First-principles data

Si7 Sn5 in Cm, monoclinic (at the lattice parameters of Ge5Si7) was studied in RPBE, where its DOS within ~0.4 eV of EF equals 0.076 states/eV per atom.
C2 Cr1 Ta1 in R-3m, rhombohedral (AFM, alternating (0001) planes) was studied in DFT-PBE, where its DOS within ~0.4 eV of EF equals 0.415 states/eV per atom, its largest single-site spin moment (m_max) equals 2.340 Bohr magnetons and its energy difference ΔE relative to the ferromagnetically initialised solution equals 13.95 meV per Cr atom.
Within DFT-PBE, C5 Mo6 in C2/m, monoclinic is found to have a DOS within ~0.4 eV of EF of 0.607 states/eV per atom.
Within DFT-PBEsol, ullmannite (NiSbS) ((001)-plane biaxial strain: +0.8%) is found to have a DOS within ~0.4 eV of EF of 0.444 states/eV per atom, a strain energy of 1.372 meV/atom and an average in-plane normal stress (+ tensile, − compressive) of 1.879 GPa.